PBEsol on HSE06 geometries gives N on O's site next to N on O's site in cubic Y2O3 in Ia-3 (charge +2, spin 1, about C2 symmetry, nucleus: O with 4 Y at 2.22 to 2.35 Å, 3.03 Å from the atom with the most spin, mean of 2 alike) an isotropic ¹⁷O hyperfine coupling a of 0.48 MHz, an axial ¹⁷O hyperfine coupling b (A∥ = a + 2b) of -0.15 MHz and a net spin on the atom (in its Voronoi cell) of -0.001 electrons.